O-covered Mo(110) (0.50 ML, threefold sites, 2×1), surface O atom (bonded to 3 Mo, and to Si of the adsorbate; 0.3 Å above the adsorbate-free surface's top heavy atom) beside reacted SiHCl3 (split into Cl2HSi (on O) and Cl (on Mo)), θ = 0.89 nm⁻² | r2SCAN+rVV10 (remark: other products may be lower) | length of the shortest oxygen–molybdenum bond: 2.15 Å | max. O-Mo bond distance: 2.25 Å | substrate–adsorbate bond distance d(O–Si): 1.65 Å